When Pd3B (#62) is calculated with DFT (r2SCAN), the 450 nm reflectance is 53 %, the 550 nm reflectance is 58 %, the 633 nm reflectance is 62 % and the 650 nm reflectance is 63 %.
When V6CrFe2 (P-3m1) is calculated with DFT (r2SCAN), the 450 nm reflectance is 57 %, the 550 nm reflectance is 57 %, the 633 nm reflectance is 60 % and the 650 nm reflectance is 60 %.